InMoHf2 in P4/mmm, tetragonal / optB86b-vdW / lowest zone-center optical phonon frequency (negative if imaginary): 90.70 cm⁻¹
cadmium cyanamide in I-42d, tetragonal / revM11 / calculated Eg (direct): 9.153 eV
Ga3Ba2Si in P6/mmm, hexagonal / MS-B86bl / formation energy from the elements: -0.5 eV/atom
Ni2AgZn in Fm-3m, at 16 GPa / CHGNet 0.3.0 (machine-learned potential) / lowest zone-center optical phonon frequency (negative if imaginary): 143.7 cm⁻¹
AuAg3S2 in R-3m, rhombohedral / DFT (PBEsol) / formation energy from the elements: 0.0 eV/atom
Ti2Ge in P63/mmc / DFT (PBEsol) / mean atomic volume: 15 Å³ per atom
ordered W0.75Mo0.25S0.5Se1.5 in P3m1, trigonal, -0.75% equibiaxial strain in (0001) / HSE06+D3(BJ) / calculated Eg (direct): 1.397 eV / strain-induced change in total energy: 1.878 meV atom⁻¹ / ⟨σ∥⟩ (tension positive): -2.230 GPa
RhCoNb10 in C2/m, monoclinic / r2SCAN meta-GGA / mean nearest-neighbour (NN) distance of rhodium for a coordination number of 8: 2.782 angstrom / mean nearest-neighbour (NN) distance of cobalt for a coordination number of 8: 2.773 angstrom
ordered Hf0.5Zr0.5SeTe in P-3m1, trigonal, +1% biaxial (0001) strain at constant perpendicular cell length / HSE12 / average DOS within approximately ±0.2 eV of the Fermi level: 0.124 states/eV per atom
PdRuSi2 in Pmc2_1, orthorhombic / optB86b-vdW / formation energy from the elements: -0.6 eV/atom
NiCoLaAs2 in I-4m2, tetragonal, under uniaxial strain of -3% in the [001] direction, other dimensions fixed / HSE06 hybrid DFT (remark: doubtful; without LO-TO splitting) / highest optical phonon frequency at Γ: 229 cm⁻¹
GaNi2Cu2Zr in Imm2, orthorhombic / r2SCAN+SOC / calculated E_gap: 0.0 eV